First-principles data

| crystal | symmetry | case | functional | remark | result |
|---|---|---|---|---|---|
| Si(100)-(2×1) with two H per dimer, one on each dimer atom | - | reaction butanal → C4H8O(H)* (in which the surface's Si-H bond parts, with what it took from the surface in brackets), 1.18 nm² of surface per supercell | ωB97M-V//r2SCAN+rVV10 | not checked against measurements | reaction energy (from the separated reactants to the adsorbed products, with the surface annealed) -1.96 eV |
| the gas-phase dissociative ionization e⁻ + GaCl2(StBu) → GaCl2⁺ + StBu + 2 e⁻ | - | - | PBE0-D3(BJ)//ωB97X-D3(BJ) | not checked against measurements | thermochemical threshold energy at 0 K 11.46 eV |
| gas-phase reaction [Ga(iPr)3]2 → 2 Ga(iPr)3 | - | - | ωB97M(2)//PBE0-D3(BJ) | the dimer is a loose pair | dissociation enthalpy at 298 K 30.1 kJ/mol |
| gaseous AlH2(NHMe) | - | name: dihydrido(methylamido)aluminium | binary-encounter-Bethe (BEB) theory on Hartree-Fock orbitals with an ωB97M-V threshold | not checked against measurements | electron-impact ionization rate coefficient (Maxwellian electrons, kT = 2 eV) 2.8e-16 m³/s; electron-impact ionization rate coefficient (Maxwellian electrons, kT = 3 eV) 2.1e-15 m³/s; electron-impact ionization rate coefficient (Maxwellian electrons, kT = 5 eV) 1.3e-14 m³/s; electron-impact ionization rate coefficient (Maxwellian electrons, kT = 10 eV) 6.7e-14 m³/s |
| reactant complex of the gas-phase reaction Al(CH3CH(CH3)O)(CH3)2 + Si(OH)(OSiH3)3 → Al(CH3)2(OH) + Si(OSiH3)3(OCH(CH3)2) | - | singlet; second reactant: a molecular model of a lone silanol; surface modeled: silica | ωB97X-D3(BJ) | - | Si-O distance (bond that the reaction forms) 2.98 Å; Si-O Mayer bond order (bond that the reaction forms) 0.00 |
| the reaction N2H4* → NH2NH* + H* on Ir(111) precovered with 7.8 F per nm² | - | 1.03 nm² cell | harmonic transition-state theory on r2SCAN+rVV10//rev-vdW-DF2 | the same calculation in rev-vdW-DF2 missed its lab check on clean surfaces' barriers; the barrier may be too high, as the path starts above the reactants' lowest state; any barrier to entering the layer is left out | log10 of the reaction probability per collision from the gas (300 °C, if the layer doesn't block it) 0.0 |
| octafluorocyclobutane adsorbed on 4H-SiC(0001), with one H on each top Si atom | - | adsorbed as the whole molecule, 1.02 per square nanometre | rev-vdW-DF2//r2SCAN+rVV10 | not checked against measurements | adsorption energy (negative if bound) -0.22 eV |
| amorphous 1:4:1 indium-gallium-zinc oxide | - | O atom (bonded to 3 Ga; 3.59 Å from the defect) at interstitial H (charge -1; as H on metal; nearest metals Ga at 1.6 Å, Ga at 2.2 Å, Ga at 3.2 Å, Ga at 3.3 Å and In at 3.4 Å) | r2SCAN | not checked against measurements; a learned potential made the glass; usually not the lowest form at this charge; includes a lasting rearrangement of the glass; without the cell's charged background, about 0.2 eV higher per unit of positive charge; with the core hole its sign may differ | initial-state O 1s binding-energy shift (relative to its element's mean in the defect-free film) -0.69 eV; initial-state O 1s binding-energy shift (relative to the same atom without the defect) 0.17 eV |
| Mo(321) with adsorbed SiH₂Cl | - | - | optB88-vdW//rev-vdW-DF2 | the same calculation in rev-vdW-DF2 missed its lab check; some starts fell apart, so it may be short-lived | formation energy (against SiH4(g), HCl(g) and H2(g)) -3.31 eV |
| the Σ19 (331)[1-10] symmetric tilt grain boundary in bcc Ta | - | - | r2SCAN + Landauer transport | this method missed its lab check; may depend on the cell's size | specific resistance 0.816 fΩ m²; mean electron reflection probability 58.3 %; Landauer conductance per area 0.7148 ×10¹⁵ S/m² |
| wurtzite ZnO doped with 25% Cd on the cation sites | - | fully relaxed, one Zn₃₆Cd₁₂O₄₈ SQS, uniform switching through the layered hexagonal (P6_3/mmc) structure | r2SCAN+rVV10 | - | volume per cation site (at the transition state) 24.29 Å³; c/a ratio (at the transition state) 1.297; theoretical band gap (at the transition state) 0.94 eV |
| gaseous Al(NH2)2 | - | name: diamidoaluminium | ωB97M-V//ωB97X-D3(BJ) | - | Al 3s share of the extra electron's orbital in the relaxed anion 46 %; Al 3p share of the extra electron's orbital in the relaxed anion 30 %; H 1s share of the extra electron's orbital in the relaxed anion 6 %; N 2s share of the extra electron's orbital in the relaxed anion 5 %; N 2p share of the extra electron's orbital in the relaxed anion 4 %; share of the extra electron's orbital in the relaxed anion that lies outside the free atoms' occupied shells 9 % |
| amorphous SiO2 with 4.1 OH per nm² | - | reaction Mo(cht)(CO)3 → Mo(cht)(CO)2* + CO (Mo(cht)(CO)3 = tricarbonyl(cycloheptatriene)molybdenum) at a full inhibitor layer of (dimethylamino)trimethylsilane (bound by SiMe3(NMe2) + H* → SiC3H9* + C2H7N; 2.8 per nm²), 1.45 nm² cell, gas at 10 Pa | transition-state theory on optB88-vdW//r2SCAN+rVV10 | not checked against measurements; a spectator ligand has slipped on or left its metal; from a constrained structure, not a true saddle; one patch of a glass that a learned potential made; the slab has a lower form; with estimated vibrations | log10 of the rate constant of the reaction from the adsorbed state in s⁻¹ (250 °C) -16.0 |
| the gas-phase reaction InF3 → InF2 + F | - | - | r2SCAN-D4//PBE0-D3(BJ) | not checked against measurements | bond dissociation enthalpy at 298 K 417.9 kJ/mol |
| wurtzite gallium nitride | P6₃mc, No. 186 | fluorine replacing nitrogen, charge state +2, free-carrier scattering neglected, defect concentration 1 × 10²⁰ cm⁻³, directionally averaged | r2SCAN + T-matrix and Boltzmann transport | this method missed its lab check on dopants that give free carriers; the defect's scattering is probably a little low | lattice thermal conductivity at 200 K 180 W/(m K); lattice thermal conductivity at 400 K 89.8 W/(m K); lattice thermal conductivity at 600 K 63.2 W/(m K) |
| aminated (001) surface of monoclinic HfO₂ with 3.8 bridging NH₂ and 3.8 bridging OH groups per nm² | - | C atom (bonded to 2 C and N) of intact adsorbed aniline, at a coverage of 0.95/nm² | r2SCAN on r2SCAN+rVV10 geometries | the surface is metastable, as it has a lower form | Bader charge of C (ground state) 0.32 e; Bader charge of C (with the core hole, counting its charge) -0.87 e; adsorbate's gain of Bader electrons with the core hole (which overstates the charge transfer) 0.11 |
| reaction MoH2Cp2* → MoHCp2* + H* on Si-terminated Mo3Si(110) | - | - | rev-vdW-DF2 | - | Mo-H distance in the transition state (breaking bond) 2.53 Å; magnitude of the transition state's imaginary frequency (rigid slab) 359 cm-1; net Bader charge on the adsorbate in the transition state -0.68 e; zero-point correction to the forward barrier -0.02 eV |
| beta-silicon nitride | - | iron in an interstitial position, charge +2, spin 2, about Ci symmetry, nucleus: Si with 4 N at 1.72 to 1.78 Å, 3.47 Å from the atom with the most spin, mean of 2 alike, the 3rd highest in isotropic coupling's size of 3 such | PBEsol on HSE06 geometries | - | net spin on the atom (in its Voronoi cell) 0.003 electrons |
| HfSiO₄-covered Si(001) | - | O atom (bonded to 2 Si at 1.61 to 1.64 Å with an angle of 134°; 0.8 Å into the amorphous HfSiO4 from the interface) in a stack | HSE06 ΔSCF | atoms' shifts narrowly missed their lab check; one small model of the interface | core-level O 1s binding-energy shift (relative to the mean line inside the amorphous HfSiO4) 0.53 eV |
| NH₂/NH-terminated a-Si₃N₄ (4.3 and 4.3 nm⁻², respectively) versus OH-terminated a-SiO₂ (4.1 nm⁻²) | - | initial uptake of MoCl5 after the inhibitor (dimethylamino)trimethylsilane (100 Pa; a layer with a one-molecule gap in each cell wherever it stays), P_prec = 10 Pa | transition-state theory on HSE06-D3(BJ)//r2SCAN+rVV10 (no better than guessing on published processes) | r2SCAN+rVV10 missed its lab check on sticking probabilities; first steps on ideal surfaces, not a film's selectivity; one patch of a glass that a learned potential made; the slab has a lower form; this approach missed its lab check on selectivity | log10 of the uptake rate on Si3N4 over that on SiO2 (250 °C) 6.4 |
| O interstitial defect in a low-density amorphous InGaZnO₄ network (5.53 g cm⁻³) | - | site forming a peroxide in charge state 0, one O bonded to Ga (1.91 Å) and Zn (2.02 Å), the other to Zn (1.90 Å) and In (2.20 Å) | HISS | a learned potential made the glass; not checked against measurements, and a related check on crystals missed; a single hole may be bound too weakly; one site in one model; includes a lasting rearrangement of the glass; a lower form of another sort isn't counted | transition level below conduction band (0/-1) 1.01 eV; transition level below conduction band (-1/-2) 2.00 eV; transition level above valence band (0/-1) 2.49 eV; transition level above valence band (-1/-2) 1.50 eV |
| amorphous 1:3:2 indium-gallium-zinc oxide | - | Ga atom (bonded to 4 O at 1.82 to 1.92 Å), melt-quench model no. 1, without defects | LAK on r2SCAN geometries | such values missed their lab check; a learned potential made the glass | quadrupole coupling C_Q of ⁷¹Ga -15.5 MHz |
| single gas-phase pair of neutral Mo and Lu atoms | - | lowest-energy state found, zero impact parameter, as a function of c.m. collision energy | scalar-relativistic PBE0 | not checked against measurements | distance of closest approach (at 1000 eV) 0.699 Å; distance of closest approach (at 3000 eV) 0.517 Å |
| gas-phase formation of PtH(CH₃)(CO)₂ and BH₂CH₃ from Pt(CH₃)₂(CO)₂ and BH₃ via ligand exchange | - | - | transition-state theory with Eckart tunneling on PW6B95-D3(BJ)//ωB97X-D3(BJ) | not checked against measurements; overstated, as the saddle lies below the reactants | log10 of the rate constant in cm³ molecule⁻¹ s⁻¹ (100 °C, high-pressure limit) -14.5; log10 of the rate constant in cm³ molecule⁻¹ s⁻¹ (200 °C, high-pressure limit) -14.3; log10 of the rate constant in cm³ molecule⁻¹ s⁻¹ (300 °C, high-pressure limit) -14.1; log10 of the rate constant in cm³ molecule⁻¹ s⁻¹ (400 °C, high-pressure limit) -14.0 |
| process IrI(CO)(g) + e⁻ → Ir(CO)(g) + I⁺(g) + 2e⁻ | - | - | ωB97M-V//ωB97X-D3(BJ) | not checked against measurements; includes a large, rough spin-orbit shift; a ground state's spin is unsure | thermochemical threshold energy at 0 K 12.66 eV |
| gaseous AlH | - | name: aluminium monohydride | r2SCAN-D4//ωB97X-D3(BJ) | this method's mean absolute error is over its lab check's limit | vertical ionization energy 8.02 eV |
| a free-standing (111) film of 5 cation layers cut from cubic P-43m ZrO2 | - | in-plane lattice relaxed, with areas as cut, bare, held to its symmetry | one-shot HSE06 on r2SCAN+rVV10 orbitals and geometries | not checked against measurements; keeps its phase only while its symmetry is held; the k-mesh can miss a band edge | electron affinity (from the bulk band edge, face with the higher vacuum level) 2.64 eV; electron affinity (from the bulk band edge, face with the lower vacuum level) 2.54 eV |
| the gas-phase dissociative electron attachment e⁻ + AlMe2(iPr) → AlMe2⁻ + iPr | - | - | ωB97M-V//ωB97X-D3(BJ) | not checked against measurements | thermochemical threshold energy at 0 K 2.22 eV |
| amorphous In-Ga-O with In:Ga = 1:5 | - | Ga atom (neighbours O at 1.90, 1.92, 1.93 and 2.06 Å; nearest metal Ga at 2.79 Å; 1.58 Å from the defect) at an O vacancy (charge +1; the missing O was bonded to 1 In and 2 Ga; nearest metals Ga at 1.6 Å, Ga at 1.7 Å, In at 2.6 Å, Ga at 3.3 Å and In at 3.7 Å) | LAK on r2SCAN geometries | a learned potential made the glass; this form is never the stable one in HSE06 | net s spin on the atom (in its PAW sphere) 0.036 electrons; net p spin on the atom (in its PAW sphere) 0.034 electrons; net d spin on the atom (in its PAW sphere) 0.008 electrons |
| gaseous La(SMe)3 | - | name: tris(methanethiolato)lanthanum | binary-encounter-Bethe (BEB) theory on Hartree-Fock orbitals with an ωB97M-V threshold | not checked against measurements; Hartree-Fock's electronic state may differ from DFT's | total electron-impact ionization cross section at 70 eV 25.3 Å²; total electron-impact ionization cross section at 100 eV 23.9 Å²; total electron-impact ionization cross section at 200 eV 18.1 Å²; total electron-impact ionization cross section at 500 eV 10.3 Å²; total electron-impact ionization cross section at 1000 eV 6.13 Å² |
| gas-phase formation of MoO₂BrCl and AlBrCl₂ from MoO₂Br₂ and AlCl₃ via ligand exchange | - | - | collision-limit rate theory on PW6B95-D3(BJ)//ωB97X-D3(BJ) | not checked against measurements; no saddle was found, and the real rate may be far lower | log10 of an upper bound on the rate constant in cm³ molecule⁻¹ s⁻¹ (100 °C, high-pressure limit) -10.0; log10 of an upper bound on the rate constant in cm³ molecule⁻¹ s⁻¹ (200 °C, high-pressure limit) -9.9; log10 of an upper bound on the rate constant in cm³ molecule⁻¹ s⁻¹ (300 °C, high-pressure limit) -9.8; log10 of an upper bound on the rate constant in cm³ molecule⁻¹ s⁻¹ (400 °C, high-pressure limit) -9.7 |
| gas-phase reaction Ti(N(CH3)2)4 + cyclo[CH2SiH2CH2SiH2] → Ti(CH2SiH2CH2SiH2N(CH3)2)(N(CH3)2)3 | - | second reactant: a molecular model of a carbosilane ring of two Si; surface modeled: a low-k organosilicate | r2SCAN-D4//ωB97X-D3(BJ) | not checked against measurements; another of the model's groups binds in the highest saddle, which may lie too low | activation enthalpy at 298 K (from separated reactants, singlet path) 65.5 kJ/mol |